r2SCAN+rVV10 gives a gain peak (mostly the antisymmetric N-C stretch of CH2 bonded to C and N) in the infrared difference spectrum (after less before, reacting groups only, field normal to the surface, 20 cm-1 line width) of the step O-H* + SiMe3(NC4H8) → O-SiMe2(NC4H8)* + CH4 on α-cristobalite SiO2(101) with 4.9 single silanols per nm² (1.6 nm² cell) (remark: not checked against measurements; the product may have lower forms) an IR intensity gain per cell, expressed as a single line of equal peak height of 21 km/mol.
r2SCAN+rVV10 predicts that a gain peak (mostly the antisymmetric C-H stretch of CH3 bonded to C) in the infrared difference spectrum (after less before, reacting groups only, field normal to the surface, 20 cm-1 line width) of the step Ge-H* + Hf(NEtMe)4 → Ge-NEtMe* + HfH(NEtMe)3 on Ge(100)-(2×1) with the dangling bond of each dimer atom saturated by H (1.3 nm² surface cell) (remark: not checked against measurements; the product may have lower forms) has an IR intensity gain per cell, expressed as a single line of equal peak height of 8.2 km/mol.